First-principles data

Task: estimate the r²SCAN+D3(BJ) result for the YB2C2 (101) surface (I4/mcm, No. 140) (12.7 Å thick film).
Answer: DOS near EF (about ±0.2 eV) 0.146 states/eV per atom